First-principles data

HSE06 predicts that the Rb_Ba defect (site 1 of 2) in Ba2O3Zn (space group #15) (1 out of 8) (remark: doubtful: the k-mesh, or the interpolation on it, may be too coarse) has a calculated widest gap in the density of states around E_F of 4.282 eV. HSE06 predicts that the V_O⁰ defect (site 7 of 8) in Cd4GeO16Sn5 (space group #2) (26-atom host supercell) has a calculated widest gap in the density of states around E_F of 1.190 eV and a calculated energy gap between occupied and unoccupied states of 0.863 eV. TPSSh predicts that AsCaCoFO4 (space group #15) has a calculated widest gap in the density of states around E_F of 3.173 eV, a calculated energy gap between occupied and unoccupied states of 3.173 eV and a maximum site-projected spin moment of 2.707 μ_B. HISS gives the As_S defect (next to 1 Mo and 2 W) in a sheet of MoS2Te2W (1 out of 12) (remark: doubtful: the run may have ended in a false, metastable or unconverged electronic or spin state) a calculated widest gap in the density of states around E_F of 0.823 eV and a maximum site-projected spin moment of 0.505 μ_B. HSE06 gives the H_i⁰ defect in Al3Ga2In3N8 (space group #35) (32-atom host supercell) a calculated widest gap in the density of states around E_F of 1.951 eV and a calculated energy gap between occupied and unoccupied states of 0.000 eV. r²SCAN gives the Pt_Cu defect in B2Cu2S3Se (space group #5) (1 out of 8) a calculated widest gap in the density of states around E_F of 1.268 eV and a calculated energy gap between occupied and unoccupied states of 0.000 eV. PBE0 predicts that the Pb_Sn defect in O6SnSr4 (space group #167) (1 out of 4) has a calculated widest gap in the density of states around E_F of 4.919 eV and a calculated energy gap between occupied and unoccupied states of 4.919 eV. PBE0 gives the Sn_Pb defect in BiFO2Pb (space group #11) (1 out of 6) a calculated widest gap in the density of states around E_F of 3.498 eV and a calculated energy gap between occupied and unoccupied states of 3.498 eV.